DFT results

| formula | system | method | remark | O 1s BE shift (initial state only) vs. mean O BE of the defect-free film [eV] | initial-state chemical shift of the O 1s XPS binding energy from the same atom's defect-free value [eV] |
|---|---|---|---|---|---|
| reduced-density amorphous InGaZnO4 (ρ = 5.53 g cm⁻³) | O atom (bonded to 2 In and 1 Ga; 2.95 Å from the defect) at interstitial H (charge -1; as H on metal; nearest metals In at 1.9 Å, In at 2.0 Å, Zn at 2.2 Å, Ga at 3.2 Å and Zn at 3.3 Å) | r²SCAN | not checked against measurements; a learned potential made the glass; usually not the lowest form at this charge; without the cell's charged background, about 0.2 eV higher per unit of positive charge; with the core hole its sign may differ | 0.63 | -0.18 |